Calculated properties

Within HSE06 (relaxed in HSE06), oxygen interstitial defect in amorphous In-Ga-Zn oxide of metal composition In:Ga:Zn = 1:4:1 (site hosting a peroxo group at defect charge 0, one O having Ga and In neighbors at 1.94 and 2.22 Å respectively, its partner two Ga at 1.93 and 2.27 Å) (remark: a learned potential made the glass; not checked against measurements, and a related check on crystals missed; one site in one model) is found to have a transition level (0/2-) above Ev of 1.43 eV.